{"compound": "W3Ni2N", "space_group": "P4132", "method": "DFT-r2SCAN", "ω_p,mid/ω_p,max (principal values)": 1, "solar absorptance of a flat surface [%]": 39, "visible light transmission (VLT) at 200 nm film thickness [%]": 0.00, "LSPR quality factor −ε′/ε″ (λ = 555 nm)": 0.00, "reflectivity at 555 nm [%]": 59, "absolute reflectance anisotropy between polarizations at 555 nm [points]": 0}